Simulation summary

Q: What does r2SCAN meta-GGA give for an H atom (neighbours Ga at 1.63 Å (which has 3 O), Zn at 1.73 Å (3 O); nearest O at 2.66 and 2.72 Å) at an O vacancy holding one H (charge +1; as H on metal; the missing O was bonded to 2 Ga and 1 Zn; nearest metals Ga at 1.7 Å, Zn at 1.8 Å, Ga at 2.8 Å, Zn at 3.4 Å and Ga at 3.7 Å) in low-density a-InGaZnO₄ model with ρ = 5.24 g·cm⁻³ (remark: such values missed their lab check, which had only other elements; a learned potential made the glass; the structure isn't a minimum in HSE06; includes a lasting rearrangement of the glass)?
A: The quadrupolar coupling C_Q(²H) is 0.094 MHz and the electric-field-gradient (EFG) asymmetry η is 0.08.